{"compound": "tetragonal GaMn3Ni4", "space_group": "P4/mmm", "method": "DFT (r2SCAN)", "shear modulus [GPa]": 46, "Young's modulus [GPa]": 126}
{"compound": "triclinic copper(II) hexafluorotitanate", "space_group": "P-1", "method": "r2SCAN+U", "volume [Å³/atom]": 12.7}
{"compound": "FeNi3Ge4", "space_group": "Pm", "system": "(10-1) surface", "method": "DFT (PBEsol)", "surface energy [J/m2]": 1.75}
{"compound": "monoclinic N2TiV", "space_group": "P2/c", "method": "DFT (r2SCAN)", "formation energy [eV/atom]": -1.60}
{"compound": "monoclinic Mg4Mn5Ni3O16", "space_group": "P2/m", "method": "r2SCAN+U", "bulk modulus [GPa]": 140}
{"compound": "monoclinic NaO5OsSi(20-1) surface", "space_group": "C2/c", "method": "DFT (r2SCAN)", "surface energy [J/m2]": 1.46}
{"compound": "orthorhombic CoPd17Si9", "space_group": "Amm2", "method": "DFT (r2SCAN)", "density [g/cm³]": 9.28, "energy above competing phases [meV/atom]": 26, "cohesive energy [eV/atom]": 4.95, "states at Fermi level [per eV per atom]": 0.17}
{"compound": "cubic Al3Co4Ge", "space_group": "Im-3m", "system": "double counting: fixed, kelvin: 600", "method": "r2SCAN+DMFT at 600 K with a fixed double counting", "magnetic ions' share of the states at the poorer edge of the gap by DMFT, taken as 0 if there is no gap or a wide band sets it [%]": 0.00}
{"compound": "trigonal O6RuSnY", "space_group": "P-31c", "method": "DFT (r2SCAN)", "magnetic moment [μB/atom]": 0.00}
{"compound": "orthorhombic BeGaP3Si", "space_group": "P222", "method": "r2SCAN+rVV10", "theoretical least direct gap [eV]": 1.40}
{"compound": "Zn2In2NbN5", "space_group": "Cmc21", "method": "DFT (r2SCAN)", "volume [Å³/atom]": 14.1}
{"compound": "SrB2O3(OH)2", "space_group": "P21", "method": "optB86b-vdW", "volume [Å³/atom]": 8.8}